{"formula": "zinc-blende lithium bromide", "experimental value": "LiBr (cubic, Fm-3m): formation enthalpy = -350 kJ/mol", "xc": "PBE+D3(BJ)", "ΔHf [eV/atom]": -1.76}
{"formula": "GaB5N4P2", "sg": "No. 156", "xc": "DFT-LDA", "remark": "doubtful: it includes the strain energy of another functional's geometry", "ΔHf [eV/atom]": 0.07}
{"formula": "FeB-type lanthanum monosilicide", "experimental value": "formation enthalpy = -130 kJ/mol (298 K)", "xc": "PET-OMat-S (machine-learned potential)", "ΔHf [eV/atom]": -0.75}
{"formula": "TiTaNbC3", "sg": "No. 156", "xc": "DFT-LDA", "ΔHf [eV/atom]": -0.77}
{"formula": "2H-gallium(III) antimonide", "experimental value": "GaSb (F-43m): formation enthalpy = -41.8 kJ/mol (298 K)", "xc": "PET-OMat-S (machine-learned potential)", "ΔHf [eV/atom]": -0.14}
{"formula": "PbBeS2", "sg": "No. 187", "xc": "PET-OMat-S (machine-learned potential)", "remark": "doubtful: it includes the strain energy of another functional's geometry", "ΔHf [eV/atom]": -0.50}
{"formula": "BaPd2Bi2", "sg": "No. 123", "xc": "MS2", "remark": "doubtful: it includes the strain energy of another functional's geometry", "ΔHf [eV/atom]": -0.53}
{"formula": "GaY2BN4", "sg": "No. 6", "xc": "GGA-PBEsol", "ΔHf [eV/atom]": -1.08}
{"formula": "Sr3SnTi2O9", "sg": "No. 123", "xc": "GGA-PBE", "ΔHf [eV/atom]": -2.80}
{"formula": "PbSnO2", "sg": "No. 36", "xc": "DFT-LDA", "remark": "doubtful: it includes the strain energy of another functional's geometry", "ΔHf [eV/atom]": -1.40}
{"formula": "Sr2RuO2S2", "sg": "I4/mmm", "xc": "MACE-MPA-0 (machine-learned potential)", "ΔHf [eV/atom]": -1.68}
{"formula": "Bi5Sb3S12", "sg": "Pm", "xc": "GGA-PBEsol", "ΔHf [eV/atom]": -0.36}
{"formula": "Nb4FeP", "sg": "P4/mcc", "xc": "GGA-PBE", "ΔHf [eV/atom]": -0.39}
{"formula": "MgCdZn2Te4", "sg": "P-4m2", "xc": "GGA-PBE", "ΔHf [eV/atom]": -0.55}
{"formula": "PtPdSi", "sg": "I-4m2", "xc": "optB88-vdW", "remark": "doubtful: it includes the strain energy of another functional's geometry", "ΔHf [eV/atom]": -0.57}
{"formula": "NbSnS3Se", "sg": "P3m1", "xc": "PBE+D3(BJ)", "ΔHf [eV/atom]": -0.72}
{"formula": "Ba2PbSnCl8", "sg": "P4mm", "xc": "PBE+D3(BJ)", "ΔHf [eV/atom]": -1.89}
{"formula": "B6NP3Sb2", "sg": "No. 156", "xc": "SCAN", "remark": "doubtful: it includes the strain energy of another functional's geometry", "ΔHf [eV/atom]": 0.15}
{"formula": "HfTi2TaSi4", "sg": "Pmmm", "xc": "MACE-MPA-0 (machine-learned potential)", "ΔHf [eV/atom]": -0.43}
{"formula": "CoCu3", "sg": "No. 12", "xc": "GGA-PBEsol", "ΔHf [eV/atom]": 0.13}
{"formula": "1T-palladium diselenide", "sg": "No. 164", "xc": "PET-MAD-S 1.6 (machine-learned potential)", "remark": "doubtful: it includes the strain energy of another functional's geometry", "ΔHf [eV/atom]": -0.30}
{"formula": "InB2As3", "sg": "No. 187", "xc": "optB88-vdW", "ΔHf [eV/atom]": 0.38}
{"formula": "LaSc2Ga3N6", "sg": "No. 156", "xc": "GGA-PBE", "remark": "doubtful: it includes the strain energy of another functional's geometry", "ΔHf [eV/atom]": -0.88}
{"formula": "CuBS2", "sg": "No. 122", "xc": "MACE-MPA-0 (machine-learned potential)", "ΔHf [eV/atom]": -0.35}